Calculated properties

bare Mo(110) versus amorphous Si2N2O with 1.7 NH2, 3.4 OH and 3.4 NH per nm², initial uptake of MoF6 with no inhibitor, precursor at 10 Pa
functional: transition-state theory on optB88-vdW//r²SCAN+rVV10 (no better than guessing on published processes)
remark: r2SCAN+rVV10 missed its lab check on sticking probabilities; first steps on ideal surfaces, not a film's selectivity; one patch of a glass that a learned potential made; the slab has a lower form; this approach missed its lab check on selectivity; uptake on Mo(110) may be too high
base-10 logarithm of the uptake rate on Mo(110) relative to Si2N2O at 250 °C: 1.7
base-10 logarithm of the uptake rate on Mo(110) relative to Si2N2O at 400 °C: 2.5
base-10 logarithm of the uptake rate on Mo(110) relative to Si2N2O at 550 °C: 3.0